Computed values

At the DFT-PBEsol level, Fe4Ge in I4/m (spins up-up-down) shows a mean nearest-neighbor separation of 2.437 Å.
At the hybrid DFT (HSE06) level, a freestanding sheet of ordered SnSe0.75Te0.25 (+2.25% in-plane biaxial strain) shows a mean nearest-neighbor separation of 2.730 Å, a distance between the outermost atomic planes of 2.921 Å, a minimum distance from Te to its nearest neighbors of 2.899 Å and a maximum distance from Te to its first-shell neighbors of 3.533 Å.